{"formula": "Rb3Y2PaS6", "sg": "C2/m", "xc": "r²SCAN+rVV10", "net magnetization [μB per atom]": 0.00}
{"formula": "C26H26Cl4P2W", "sg": "P-1", "xc": "r²SCAN+rVV10", "net magnetization [μB per atom]": 0.03}
{"formula": "CaCoNiAs2", "sg": "I-4m2", "xc": "DFT-r2SCAN", "net magnetization [μB per atom]": 0.34}
{"formula": "Ni3Sn2V(PO4)6", "sg": "R3", "xc": "r²SCAN+U", "net magnetization [μB per atom]": 0.08}
{"formula": "MnNi4Ga", "sg": "C2/m", "xc": "DFT-r2SCAN", "net magnetization [μB per atom]": 0.00}
{"formula": "RaY2CoO5", "sg": "Immm", "xc": "r²SCAN+U", "net magnetization [μB per atom]": 0.00}
{"formula": "CuMgPu2O8", "sg": "Cmmm", "xc": "r²SCAN+U", "net magnetization [μB per atom]": 0.00}
{"formula": "Tl2NiPdCl6", "sg": "Fm-3m", "xc": "r²SCAN+U", "net magnetization [μB per atom]": 0.00}